Calculated properties

## BaCa4Cu2N4 (space group P4/ncc), (100) surface
r²SCAN results
ionization potential: 1.84 eV

## orthorhombic Co2Cs3KN7W2 (space group Cmcm, #63)
r²SCAN results
density: 5.52 g/cm³
cohesive energy: 4.51 eV/atom
states at Fermi level: 0.187 per eV per atom

## orthorhombic Nd2SSe2 (space group Pnma, #62)
r2SCAN+rVV10 results
density: 6.16 g/cm³
energy above competing phases: 29 meV/atom

## monoclinic H2O4SiZn (space group C2, #5)
r2SCAN+D4 results
formation energy: -1.90 eV/atom

## monoclinic Ge3LaNi3(11-4) (space group C2/m, #12), spin-restricted
r²SCAN results
surface energy: 1.07 J/m2

## ZrAl8C7 (space group R-3m)
r2SCAN+rVV10 results
magnetic moment: 0.00 μB/atom

## tetragonal Bi15Te17Y16 (space group P-42m, #111)
r2SCAN+rVV10 results
bulk modulus: 63 GPa

## monoclinic Ac4Ge6Mg7 (space group C2/m, #12)
r²SCAN results
shear modulus: 41 GPa
Young's modulus: 100 GPa

## cubic HgRh2S4 (space group Fd-3m, #227)
r2SCAN, harmonic results
lowest optical phonon at Γ (negative if imaginary) by r2SCAN: 60 cm⁻¹
highest phonon at Γ without the LO shift by r2SCAN: 399 cm⁻¹
lowest phonon among the waves that double the cell (negative if imaginary) by r2SCAN: 47 cm⁻¹
most imaginary phonon (negative, or 0 if there is none) by r2SCAN: 0 cm⁻¹
top of the phonon spectrum by r2SCAN: 399 cm⁻¹
mean phonon frequency by r2SCAN: 240 cm⁻¹

## Ba3SnO5 (space group P4/mmm)
r²SCAN results
magnetic moment: 0.00 μB/atom

## rhombohedral BeCl2 (space group R3m, #160)
r2SCAN+rVV10 results
shear modulus: 16 GPa
Young's modulus: 41 GPa

## tetragonal HgTa3 (space group P4/nmm, #129)
r²SCAN results
magnetic moment: 0.00 μB/atom

## trigonal AgBa7Ga5Se15 (space group P31c, #159)
r2SCAN+rVV10 results
magnetic moment: 0.00 μB/atom

## trigonal AuGe2Ni6 (space group P-3m1, #164)
r²SCAN results
density: 10.72 g/cm³
energy above competing phases: 65 meV/atom
cohesive energy: 4.50 eV/atom
states at Fermi level: 0.68 per eV per atom

## tetragonal Ni2Pt7(109) (space group I4/mmm, #139)
RPBE results
adsorption energy of H by RPBE: -0.40 eV
adsorption energy of S by RPBE: -1.56 eV
adsorption energy of H less that of S by RPBE: 1.16 eV

## C15 Rh2Y(311)
r²SCAN results
remark: on (311), next to Rh and Y
barrier to splitting adsorbed N2 in r2SCAN: 1.32 eV
transition-state energy for splitting N2 in r2SCAN: -0.07 eV
energy of N2's fragments side by side in r2SCAN: -1.86 eV

## CuAs2O4 (space group P42/mbc)
HSE results
calculated least direct gap: 3.83 eV

## monoclinic Al3Ge2LiNa6O12(131) (space group P2/m, #10)
r²SCAN results
ionization potential: 5.16 eV

## hexagonal B6Re5 (space group P6_3/mmc, #194)
GGA-PBEsol results
density: 14.94 g/cm³
energy above competing phases: 29 meV/atom
states at Fermi level: 0.22 per eV per atom

## rhombohedral HfO3Sn (space group R-3, #148)
r2SCAN+rVV10 results
density: 6.74 g/cm³
energy above competing phases: 149 meV/atom
cohesive energy: 6.50 eV/atom

## rhombohedral Ir2Si (space group R-3m, #166)
r²SCAN results
shear modulus: 70 GPa
Young's modulus: 192 GPa

## hexagonal BiSb4Sc5 (space group P6_3/mmc, #194)
r2SCAN+rVV10 results
shear modulus: 41 GPa
Young's modulus: 103 GPa

## Os2TaIn (space group Fm-3m)
r²SCAN results
magnetic moment: 0.00 μB/atom

## rhombohedral Al2BeC3Si (space group R3m, #160)
r²SCAN results
density: 2.97 g/cm³
cohesive energy: 5.65 eV/atom

## rhombohedral Cu22Yb6Zn (space group R3m, #160)
r²SCAN results
magnetic moment: 0.00 μB/atom

## hexagonal BiCa6Cu6P4Sb (space group P-6, #174)
r2SCANh results
volume: 20.3 Å³/atom

## tetragonal CaCu4In2Zn5(101) (space group P4/mbm, #127)
r²SCAN results
work function: 4.04 eV

## TlLaO3 (space group P63cm)
r²SCAN results
formation energy: -2.29 eV/atom

## orthorhombic Al2BaN4Sr2(001) (space group Pnna, #52)
r²SCAN results
ionization potential: 2.04 eV

## AgCdF3 (space group Pnma)
r²SCAN results
formation energy: -1.93 eV/atom

## Cu3HfS4 (space group Amm2)
r²SCAN results
density: 5.77 g/cm³
energy above competing phases: 43 meV/atom
cohesive energy: 4.54 eV/atom
states at Fermi level: 0.50 per eV per atom

## tetragonal OTeU (space group P4/nmm, #129)
r2SCAN+rVV10 results
shear modulus: 55 GPa
Young's modulus: 137 GPa